Calculations on one impact of a neutral 5 eV H atom on clean amorphous Al2O3 surface (normal incidence, impact parameters 0.79 Å to O (0.6 Å deep) and 0.88 Å to Al (1.2 Å deep), slab at 0 K, depth measured from the topmost host atom, positive inward) with r2SCAN molecular dynamics (remark: one trajectory, not a mean; a learned potential made the glass) yield a depth coordinate of the projectile at time 0.3 fs of -2.06 Å, a depth coordinate of the projectile at time 2.3 fs of -1.43 Å, a depth coordinate of the projectile at time 4.3 fs of -0.80 Å, a depth coordinate of the projectile at time 6.4 fs of -0.19 Å, a depth coordinate of the projectile at time 9.1 fs of 0.33 Å and a depth coordinate of the projectile at time 10.1 fs of 0.33 Å.
With r2SCAN molecular dynamics, we obtain for one impact of a neutral 25 eV Ar atom on Si(110) with one chemisorbed hydrogen atom on every atop site (straight down the normal, aimed 1.30 Å off the H atom sitting 1.2 Å above the top and 1.31 Å off the Si atom at the top, slab at 0 K, depth measured downward from the host's highest atom, negative above) (remark: one trajectory, not a mean) a depth coordinate of the projectile at time 365.3 fs of -3.69 Å.
Calculations on one impact of a neutral 50 eV Ar atom on (0001)-oriented beta-Si3N4 with 6.0 OH plus 6.0 NH per nm² of surface (0° incidence, line of flight 1.51 Å from a H atom sitting 1.1 Å above the top and 0.44 Å from another H atom sitting 0.5 Å above the top, T_slab = 0 K, depths below the topmost host atom (negative above)) with r2SCAN molecular dynamics (remark: one trajectory, not a mean) yield a depth coordinate of the projectile at time 34.1 fs of 0.12 Å, a depth coordinate of the projectile at time 68 fs of 0.39 Å, a depth coordinate of the projectile at time 101.6 fs of -0.68 Å, a depth coordinate of the projectile at time 138.4 fs of -2.52 Å and a depth coordinate of the projectile at time 161.6 fs of -3.76 Å.
With r2SCAN molecular dynamics, we obtain for one impact of a neutral 25 eV Ar atom on Si-CH3-capped amorphous SiO2 with 4.1 groups per nm² (incident along the surface normal, impact point 0.1 Å from the centre of the widest gap among the topmost atoms, path 1.83 Å from O at 1.7 Å below the top and 1.53 Å from O at 2.5 Å below the top, substrate at 0 K, depths relative to the highest host atom, positive downward) (remark: one trajectory, not a mean; a learned potential made the glass) a depth coordinate of the projectile at time 1.2 fs of -1.79 Å, a depth coordinate of the projectile at time 7.1 fs of -1.14 Å, a depth coordinate of the projectile at time 13 fs of -0.50 Å, a depth coordinate of the projectile at time 19 fs of 0.15 Å, a depth coordinate of the projectile at time 25.2 fs of 0.80 Å and a depth coordinate of the projectile at time 31.7 fs of 1.43 Å.